- orthorhombic SrMnTiSe<sub>4</sub> (Imma), +3% biaxial strain parallel to (001): PET-OMat-S (machine-learned potential) elastic strain energy 9.559 meV per atom, mean biaxial stress (tension positive) 1.883 GPa
- tetragonal ordered BaZr<sub>0.5</sub>Ti<sub>0.5</sub>O<sub>3</sub> (P4/mmm), +2.4% biaxial strain parallel to (001): r²SCAN+SOC elastic strain energy 16.43 meV per atom, mean biaxial stress (tension positive) 7.573 GPa
- 2H-WSe<sub>2</sub>, +1% biaxial strain parallel to (0001): PET-MAD-S 1.6+D3(BJ) (machine-learned potential) elastic strain energy 2.897 meV per atom, mean biaxial stress (tension positive) 2.193 GPa
- orthorhombic BaSrCuO<sub>3</sub> (Imm2), (001)-plane biaxial strain: +2%, cell clamped out of plane: SevenNet-0+D3(BJ) (machine-learned potential) elastic strain energy 7.577 meV per atom, mean biaxial stress (tension positive) 3.616 GPa
- CuBr-IV (P4/nmm), +2.25% biaxial strain in the (001) plane: PET-OMat-S+D3(BJ) (machine-learned potential) elastic strain energy 3.232 meV per atom, mean biaxial stress (tension positive) 1.062 GPa
- rhombohedral LaCeH<sub>6</sub> (R-3m), (11-20)-plane biaxial strain: -3.6%, cell clamped out of plane: PET-OMat-S (machine-learned potential) elastic strain energy 15.51 meV per atom, mean biaxial stress (tension positive) -7.161 GPa
- orthorhombic Al<sub>3</sub>B<sub>4</sub>N<sub>6</sub>P (Imm2), +1% biaxial strain parallel to (100): MACE-MPA-0 (machine-learned potential) elastic strain energy 2.691 meV per atom, mean biaxial stress (tension positive) 4.934 GPa
- monoclinic ordered Cd<sub>0.5</sub>Zn<sub>0.5</sub>O (Cm), applied [010]–[100] shear of +2.25%: SevenNet-0 (machine-learned potential) elastic strain energy 0.542 meV per atom, τ 0.530 GPa